| formula | symmetry | method | result |
|---|---|---|---|
| CsGeSb | P3m1 | r2SCAN+rVV10 | nearest-neighbour bond length d(Ge–Sb) 2.76 Å; nearest-neighbour bond length d(Cs–Ge) 3.57 Å |
| Al3ZnPd6 | P2_1/m | r2SCAN | nearest-neighbour bond length d(Pd–Al) 2.49 Å; nearest-neighbour bond length d(Pd–Zn) 2.52 Å |
| trilithium tantalate | I4/mmm | r2SCAN | nearest-neighbour bond length d(Ta–O) 1.92 Å; nearest-neighbour bond length d(Li–O) 2.04 Å |
| C17H9F4N | P-1 | r2SCAN+rVV10 | nearest-neighbour bond length d(C–H) 1.08 Å; nearest-neighbour bond length d(C–N) 1.31 Å; nearest-neighbour bond length d(C–F) 1.33 Å; nearest-neighbour C–C distance 1.38 Å |
| Nb2SmK3O8 | P-3m1 | r2SCAN | nearest-neighbour bond length d(Nb–O) 1.79 Å; nearest-neighbour bond length d(Sm–O) 2.32 Å; nearest-neighbour bond length d(K–O) 2.48 Å |
| AlCo4Ti3 | P4/mmm | r2SCAN | nearest-neighbour bond length d(Ti–Co) 2.55 Å; nearest-neighbour bond length d(Co–Al) 2.57 Å |
| Ba2Au6SiBi | R-3m | r2SCAN | nearest-neighbour bond length d(Au–Si) 2.43 Å; nearest-neighbour bond length d(Au–Bi) 3.00 Å; nearest-neighbour bond length d(Ba–Au) 3.54 Å |
| dirhenium heptoxide | P2_12_12_1 | r2SCAN+rVV10 | nearest-neighbour bond length d(Re–O) 1.69 Å |